First-principles data

| formula | space group | case | method | remark | result |
|---|---|---|---|---|---|
| La7Pt3 | P63mc | - | DFT-r2SCAN | metallic, and in good metals electrons carry most of the heat | Pugh's ratio B/G 3.41; longitudinal speed of sound 2.81 km/s; transverse wave speed cT 1.29 km/s; average acoustic velocity 1.46 km/s; Debye temperature θD 138 K; amorphous limit of the lattice thermal conductivity 0.31 W/m-K |
| GdFePoO6 | P-31c, trigonal | - | r2SCAN+U | - | hole effective density of states (Nv) at 300 K 1.4e+20 cm⁻³; energy offset ΔE to the next same-spin valence band 0.00 eV; E_VBM − E_VBM(opposite spin) 0.65 eV |
| PmScNpO6 | P-31c, trigonal | - | DFT-r2SCAN | - | size of the spin moment μS per neptunium atom with spin-orbit interaction, neglecting 4f moments 0.97 μ_B; net non-4f spin moment including spin–orbit interaction 0.94 μB per formula unit |
| Ti2PdIn | P4/mmm, tetragonal | - | DFT-r2SCAN | - | Re(ε) at 633 nm 1.0; imaginary part of the dielectric function at 633 nm 21 |
| Na3Sc3USe8 | R-3m, rhombohedral | - | r2SCAN+rVV10 | - | conduction-band effective mass 7.20 m0 |
| Y4SnSb2 | I-42d, tetragonal | Sn-119 Moessbauer spectrometry | r2SCAN+rVV10 | - | Sn IS vs. CaSnO3 or SnO2 1.80 mm/s; Sn quadrupole splitting -0.49 mm/s; electric field gradient Vzz at Sn 5.86 ×10²¹ V/m²; tin electric field gradient (EFG) asymmetry parameter 0.00 |
| Y8GeSb5 | I-4 | - | r2SCAN+rVV10 | - | Fermi-level density of states g(EF) in the presence of SOC 0.59 per eV per atom |
| Ca3Pd4Si4 | Immm, orthorhombic | - | DFT-r2SCAN | metallic, and in good metals electrons carry most of the heat | Pugh's ratio B/G 2.43; longitudinal speed of sound 5.35 km/s; transverse wave speed cT 2.76 km/s; average acoustic velocity 3.09 km/s; Debye temperature θD 343 K; amorphous limit of the lattice thermal conductivity 0.84 W/m-K |